PBE0-D3(BJ) on r²SCAN+rVV10 geometries run on InGaZnO4 (amorphous), reaction Ga-O + HBr → Ga-Br + H-O of one molecule with one Ga-O bond, representative Ga–O bond of 1.89 Å, attacked Ga 5-coordinated by O, leaving O bonded to 2 Ga, 1 Zn and 1 In at 97°, 99° and 136° to the bond (remark: the same calculation in r2SCAN+rVV10 missed its lab check on reaction energies; a learned potential made the glass; other bonds change too; the search is unsure in glasses with a metal; the molecule falls apart with no barrier; the attacked bond doesn't fully break; includes a lasting rearrangement of the glass) finished: energy change on reaction, starting from the free gas and the gas-free glass (negative when favoured) = 0.77 eV
r²SCAN+rVV10 run on O vacancy with 2 F atoms added near the interface between amorphous HfO2 and monolayer MoS2, 1.1 Å into the a-HfO2 from interface 1 (remark: one site in one model; the defect moves or rebonds away from this site; a lower structure may be missing; not checked against measurements) finished: binding energy (positive if bound) relative to 2 separate atoms of interstitial F 5.1 Å into the amorphous HfO2 (Fermi level at the VBM of monolayer MoS2) = 2.87 eV, binding energy (positive if bound) relative to 2 separate atoms of interstitial F 5.1 Å into the amorphous HfO2 (Fermi level at mid-gap of monolayer MoS2) = 2.87 eV, binding energy (positive if bound) relative to 2 separate atoms of interstitial F 5.1 Å into the amorphous HfO2 (Fermi level at the CBM of monolayer MoS2) = 2.87 eV
optB88-vdW//rev-vdW-DF2 run on OH* → H* + O* on Co/Si-terminated CoSi2(110) (remark: not checked against measurements) finished: reaction energy with each species adsorbed separately = -0.60 eV
r²SCAN+rVV10 run on wz-Al0.75Sc0.25N with Hf and compensating vacancies on 6.25% and 2.08% of the cation lattice sites, respectively, (0001)-oriented film at +2% epitaxial strain, biaxial, one Al32Sc12Hf3N48 special quasirandom structure, uniform switching through the hexagonal layered (h-BN-type) phase finished: saddle-point volume per cation site = 21.25 Å3, (c/a)_TS = 1.318, calculated E_gap (at the transition state) = 1.99 eV
r²SCAN with HSE06 band edges run on zinc-blende Ge0.5Si0.5, Ni-on-Si substitution (Ni(Si)) (remark: unreliable, as a larger cell changes the relaxation energy greatly; this method missed its lab check on levels) finished: lattice relaxation energy for hole capture by the -1 charge state = 0.13 eV
r2SCAN run on amorphous In-Ga-Zn oxide (In:Ga:Zn = 1:1:4), In atom (neighbours O at 2.10, 2.14, 2.15, 2.16 and 2.36 Å; nearest metal In at 3.23 Å; 3.93 Å from the defect) at an O vacancy with one H 3.6 Å away (charge 0; as H on metal; the missing O was bonded to 2 In and 2 Zn; the metals nearest to the vacant site are In at 1.9 Å, In at 2.2 Å, Zn at 2.3 Å, Zn at 2.5 Å and In at 3.5 Å) (remark: a learned potential made the glass; it may ionize in a larger cell; this form is never the stable one in HSE06) finished: s contribution to the local spin moment in the PAW sphere = 0.002 electrons, α minus β p-electron population in the atom's PAW sphere = 0.000 electrons, spin-up minus spin-down d occupation in the atom's PAW sphere = 0.000 electrons
HISS run on α-Al2O3 (#167), Fe interstitial (Fe(i)), total spin moment of 1 μB in the +3 charge state and 0 μB in the +2 charge state (remark: the spin is unsure; such values missed their lab check) finished: lattice relaxation energy in charge state +3, starting from the relaxed structure of charge state +2 = 1.23 eV, dimensionless Huang–Rhys coupling constant S for the defect relaxing in charge state +3 from its charge +2 geometry = 14, effective phonon energy at charge +3, +3/+2 configuration coordinate = 79 meV, lattice relaxation energy in charge state +2, starting from the relaxed structure of charge state +3 = 1.25 eV, dimensionless Huang–Rhys coupling constant S for the defect relaxing in charge state +2 from its charge +3 geometry = 14, effective phonon energy at charge +2, +3/+2 configuration coordinate = 79 meV
r²SCAN+rVV10 on r²SCAN geometries run on extra Mn atom in OSG (SiCOH) in which one quarter of the bridges are CH2, ensemble mean over amorphous models, lowest-energy site in each (remark: not checked against measurements; the glass is a bond-switching model) finished: (2+/1+) CTL above the VBM = 2.00 eV, (1+/0) CTL above the VBM = 2.26 eV
transition-state theory on rev-vdW-DF2//r²SCAN+rVV10 run on α-cristobalite SiO2(101) with a single-silanol surface concentration of 4.9 × 10¹⁴ cm⁻², reaction O-InMe2* + H → O-InMe* + CH4 (ligand's removal by a hydrogen atom; following O-H* + InMe3 → O-InMe2* + CH4; the grafted In is bonded to one O and one OH of the surface), 1.63 nm² supercell (remark: not checked against measurements; a lower path may exist; an electron probably moves, or a bond changes, on adsorption; the surface has already gained unpaired spins) finished: base-10 logarithm of the forward reaction rate constant (s⁻¹) from the adsorbed complex at 100 °C = 10.3, base-10 logarithm of the forward reaction rate constant (s⁻¹) from the adsorbed complex at 200 °C = 10.7, base-10 logarithm of the forward reaction rate constant (s⁻¹) from the adsorbed complex at 300 °C = 11.0, base-10 logarithm of the forward reaction rate constant (s⁻¹) from the adsorbed complex at 400 °C = 11.2
r²SCAN+rVV10 run on a shorted capacitor of polar (Pca21) Hf0.5Zr0.5O2 (001) between W(110) electrodes, 8 cation planes thick, ordered alloy, bcc W strained to fit the film, abrupt single-domain model, polarization counted from cubic fluorite, polarized from bottom to top, with one added O atom in the bottom electrode, one per 79 Å², neutral cell, planes counted from the interface that the polarization points away from (remark: not checked against measurements; the added atom left the layer that it was put in) finished: N(EF) in cation plane 7 = 0.0080 per eV per cation, N(EF) in cation plane 8 = 0.21 per eV per cation
rev-vdW-DF2 run on substitutional Fe on the Pt site in freestanding 1T-PtS2 monolayer (remark: a lower bound, as the guest's own compounds aren't counted; not checked against measurements) finished: E_form of the neutral defect, Pt-rich, Fe reference: bcc bulk = 0.55 eV, E_form of the neutral defect, S-rich, Fe reference: bcc bulk = -0.45 eV
HISS run on bixbyite In2O3, Hg-on-In substitution (Hg(In)), In site in a shell of 6 O, mean radius 2.19 Å, charge states +1 and 0 with net moments of 0 μB and 1 μB respectively (remark: this method missed its lab check) finished: (1+/0) CTL above the VBM = 1.24 eV, (1+/0) CTL below the CBM = 2.31 eV
transition-state theory on HSE06-D3(BJ)//r²SCAN+rVV10 run on clean InN(000-1) surface with indium adatoms in a (2×2) arrangement, reaction NH3(g) → NH2* + H* (dissociative adsorption; NH2 goes to the In adatom and H to the N rest atom) at an adatom and the nearest rest atom (bare In and bare N), 1.30 nm² surface cell (remark: r2SCAN+rVV10 missed its lab check on barriers) finished: log10 of the surface reaction rate constant in s⁻¹, starting from the adsorbed state, at 400 °C = 12.1, log10 of the surface reaction rate constant in s⁻¹, starting from the adsorbed state, at 550 °C = 12.2, log10 of the surface reaction rate constant in s⁻¹, starting from the adsorbed state, at 700 °C = 12.3
harmonic transition-state theory on optB88-vdW//rev-vdW-DF2 run on elementary step SiH2I2* → SiHI2* + H* on the Si-precovered (15.8 per nm²) Si-terminated PtSi(011) surface, axes b < a < c, surface cell area 1.58 nm² (remark: the same calculation in rev-vdW-DF2 missed its lab check on clean surfaces' barriers; the search may have missed a lower arrangement of the layer) finished: log₁₀ of the forward rate constant kf (s⁻¹) at 200 °C = 7.6, log₁₀ of the forward rate constant kf (s⁻¹) at 300 °C = 8.5, log₁₀ of the forward rate constant kf (s⁻¹) at 400 °C = 9.1, log10 of the reactive sticking probability at 300 °C = -2.2
HSE06 run on cubic ordered Ga0.75Al0.25P (#215), W interstitial (W(i)), atomically ordered alloy (remark: a lower state may be missing; a charge may not be stable; this method missed its lab check) finished: highest stable charge state = 3 e
r²SCAN+rVV10 run on Sc-doped polar orthorhombic Hf0.5Zr0.5O2 (Pca2₁) with Sc on 12.5% of cation sites and charge-compensating vacancies on 3.12% of O sites, (001) layer under equibiaxial strain of -2%, one Hf14Zr14Sc4O62 special quasi-random cell, domain-wall-free switching through Pbcm with oxygen displaced across the cation layers (remark: the polar phase is strongly distorted) finished: saddle-point volume per cation site = 32.51 Å3, calculated E_gap (at the transition state) = 3.56 eV